Calculations on a sheet of 3R-MoSSe in R3m (1 layer) with DFT-LDA (remark: doubtful) yield an electron affinity of 3.78 eV.